DFT results

LaPd2Sb2(100) surface in P4/nmm, 9.3 Å film / PET-OMAD-S (machine-learned potential) / γ_surf: 0.7 J/m^2
L12 LaPd3 in Pm-3m, (111) surface, 7.2 Å film / SevenNet-0 (machine-learned potential) / γ_surf: 0.9 J/m^2
TaNbCN(11-20) surface in R3m, 9.5 Å film / DFT (r2SCAN) (remark: doubtful: it includes the strain energy of another functional's geometry) / γ_surf: 2.9 J/m^2
CdSb-type ZnAs(001) surface, 11.5 Å film / MACE-MPA-0 (machine-learned potential) / γ_surf: 0.5 J/m^2
In2PSb(11-20) surface in R3m, 6.7 Å film / RPBE (remark: doubtful: it includes the strain energy of another functional's geometry) / γ_surf: 0.3 J/m^2
Ni3Si in Pm-3m, (111) surface, 10.0 Å film / DFT (PBE) (remark: doubtful: it includes the strain energy of another functional's geometry) / γ_surf: 1.9 J/m^2
ZrTa2C3(10-10) surface in P-3m1, 8.3 Å film / MACE-MPA-0 (machine-learned potential) / γ_surf: 3.4 J/m^2
Si3CGe2(11-20) surface in P3m1, 7.3 Å film / PET-OMat-S (machine-learned potential) / γ_surf: 0.6 J/m^2
CsCl-type ZrRu(110) surface, 9.1 Å film / DFT (PBE) (remark: doubtful: it includes the strain energy of another functional's geometry) / γ_surf: 2.1 J/m^2
GaAl2P2N in Imm2, (100) surface, 3.6 Å film / PET-OMAD-S (machine-learned potential) / γ_surf: 0.8 J/m^2
In4GaSb5(100) surface in Imm2, 6.8 Å film / WC (remark: doubtful: it includes the strain energy of another functional's geometry) / γ_surf: 0.5 J/m^2
Ta2O5 in Cmmm, (010) surface, 6.6 Å film / DFT (PBEsol) (remark: doubtful: it includes the strain energy of another functional's geometry) / γ_surf: 0.8 J/m^2
Fe(110) surface in Fm-3m, 12.0 Å film / MEAM (force field) / γ_surf: 2.4 J/m^2 [experimental value: Fe (bcc, Im-3m): mean surface energy = 2.1 J/m²]
KCuS2(100) surface in Cmcm, 10.8 Å film / PBEsol+D3(BJ) (remark: doubtful: it includes the strain energy of another functional's geometry) / γ_surf: 0.4 J/m^2
W2CoNi(110) surface in Pmmm, 6.5 Å film / DFT (PBE) / γ_surf: 2.6 J/m^2
β-Ga2O3(100) surface in C2/m, 6.0 Å film / DFT (LDA) (remark: doubtful: it includes the strain energy of another functional's geometry) / γ_surf: 0.8 J/m^2
Co5Ge2Si3(100) surface in C2/m, 17.9 Å film / PET-OMat-S (machine-learned potential) / γ_surf: 0.5 J/m^2
A-type La2O3(10-11) surface, 11.8 Å film / MACE-MPA-0 (machine-learned potential) / γ_surf: 1.1 J/m^2
NaLiSb2Se4 in Cm, (010) surface, 11.5 Å film / PET-OMat-S (machine-learned potential) / γ_surf: 0.1 J/m^2
epsilon-FeSi-type NiSi(110) surface, 9.6 Å film / DFT (LDA) (remark: doubtful: it includes the strain energy of another functional's geometry) / γ_surf: 1.4 J/m^2
NbGaC2(11-20) surface in P-3m1, 7.0 Å film / DFT (PBEsol) / γ_surf: 1.9 J/m^2
AlVC2(11-20) surface in P63mc, 6.6 Å film / DFT (PBEsol) / γ_surf: 2.2 J/m^2
B3N2P(010) surface in Cm, 6.7 Å film / DFT (PBE) / γ_surf: 1.6 J/m^2
TiO2(010) surface in Pnma, 9.4 Å film / DFT (r2SCAN) (remark: doubtful: it includes the strain energy of another functional's geometry) / γ_surf: 0.6 J/m^2 [experimental value: TiO2 (rutile, P42/mnm): mean surface energy = 2.2 J/m² (surface enthalpy)]
face-centered cubic Ru(111) surface, 15.2 Å film / CHGNet 0.3.0 (machine-learned potential) / γ_surf: 1.6 J/m^2
TeO2 in P43212, (001) surface, 5.6 Å film / DFT (PBEsol) / γ_surf: 1.0 J/m^2
hcp Li(0001) surface, 7.6 Å film / RPBE / γ_surf: 0.6 J/m^2
GaNbO4(010) surface in Cmmm, 10.0 Å film / RPBE (remark: doubtful: it includes the strain energy of another functional's geometry) / γ_surf: 0.1 J/m^2
RhTaO4 in I41md, (110) surface, 7.1 Å film / DFT (PBEsol) / γ_surf: 1.5 J/m^2
FeCu(110) surface in P4/mmm, 8.7 Å film / RPBE (remark: doubtful: it includes the strain energy of another functional's geometry) / γ_surf: 1.5 J/m^2
LiAgF2(100) surface in Pmn21, 9.4 Å film / DFT (LDA) (remark: doubtful: it includes the strain energy of another functional's geometry) / γ_surf: 0.4 J/m^2
GaInSb2(11-20) surface in P3m1, 6.6 Å film / DFT (PBE) (remark: doubtful: it includes the strain energy of another functional's geometry) / γ_surf: 0.3 J/m^2